Calculated properties

According to DFT-HSE06, a Si vacancy with added 2 H near the interface of HfO2/SiO2 on Si(001) (depth 3.0 Å in the Si, upper (001) face against SiO₂, interface 1) (remark: one site in one model; shallow levels aren't counted) has a stable charge with the Fermi level at the VBM of Si of 0.00 e and a stable charge with the Fermi level at the CBM of Si of -1 e.

According to TASK, H at an O vacancy near the interface of a Hf₀.₅Zr₀.₅O₂/SiO₂ stack on Si(001) (first SiO₂/Hf₀.₅Zr₀.₅O₂ interface (no. 2), 0.1 Å into the amorphous Hf₀.₅Zr₀.₅O₂) (remark: one site in one model; shallow levels aren't counted; the passivant doesn't stay bonded at the defect; includes a wider rearrangement of the stack; its depth differs with its charge) has a stable charge with the Fermi level at the VBM of Si of 3 e and a stable charge with the Fermi level at the CBM of Si of 1 e.

At the DFT-r2SCAN level, an O vacancy with added F near the SiO₂/Si(001) interface (model 3) (depth in a-SiO₂ = 0.4 Å, relative to interface 1) (remark: one site in one model; shallow levels aren't counted; the passivant doesn't stay bonded at the defect; its rebonding leaves an atom further out short of a bond; its depth differs with its charge) shows a stable charge with the Fermi level at the VBM of Si of 1 e and a stable charge with the Fermi level at the CBM of Si of 0.00 e.

At the HISS level, the chlorine–oxygen-vacancy complex in the vicinity of the Si(001)–Si₄O₅N₂ interface (depth in a-Si₄O₅N₂ = 0.3 Å, relative to interface 1) (remark: one site in one model; shallow levels aren't counted; the passivant doesn't stay bonded at the defect; its depth differs with its charge) shows a stable charge with the Fermi level at the VBM of Si of 1 e and a stable charge with the Fermi level at the CBM of Si of -1 e.

At the TASK level, N substituting for Si near the interface between Si₃N₄ and Si(001) (d_int = 2.1 Å (in Si, from interface #1)) (remark: one site in one model; shallow levels aren't counted; includes a wider rearrangement of the stack) shows a stable charge with the Fermi level at the VBM of Si of 1 e and a stable charge with the Fermi level at the CBM of Si of -1 e.

At the DFT-HSE06 level, H interstitial close to the Si(001)/Si₂N₂O interface (8.4 Å into Si from interface 1, 2 Si bonds at q = +1, 1 Si bonds at q = -1) (remark: one site in one model; shallow levels aren't counted) shows a stable charge with the Fermi level at the VBM of Si of 1 e and a stable charge with the Fermi level at the CBM of Si of -1 e.